compound & space group & system & method & remark & isotropic component of the ¹⁸³W hyperfine interaction [MHz] \\
\hline
ordered Hf0.5Zr0.5O2 & Pc, no. 7 & tungsten replacing hafnium (W_Hf), polar orthorhombic phase, Hf and Zr in alternate (001) planes, charge -1, spin 3/2, about C1 symmetry, nucleus: W with 6 O at 2.06 to 2.21 Å, part of the defect and with the most spin & PBEsol on HSE06 geometries & transition-metal guests' couplings missed their lab check; much of the isotropic part may be the PAW potential's error; the PAW potential made test molecules' isotropic parts too large; the orbital term is left out, and may be large; the isotropic part lacks core polarization & -76.0 \\
GaAs (gallium arsenide) & - & tungsten in an interstitial position (W_i), charge +2, spin 1, about C3v symmetry, nucleus: W with 4 Ga at 2.56 to 2.69 Å and 6 As at 2.78 to 2.85 Å, part of the defect and with the most spin & DD-PBE0 on HSE06 geometries & transition-metal guests' couplings missed their lab check; much of the isotropic part may be the PAW potential's error; the PAW potential made test molecules' isotropic parts too large; the orbital term is left out, and may be large; the isotropic part lacks core polarization & -65.6 \\
monoclinic hafnium oxide & - & tungsten–hydrogen defect pair (W_Hf–H_i), charge +1, spin 1, about C1 symmetry, nucleus: W with 7 O at 2.01 to 2.19 Å, part of the defect and with the most spin & DD-PBE0 on HSE06 geometries & transition-metal guests' couplings missed their lab check; much of the isotropic part may be the PAW potential's error; the PAW potential made test molecules' isotropic parts too large; the orbital term is left out, and may be large; the isotropic part lacks core polarization & -198 \\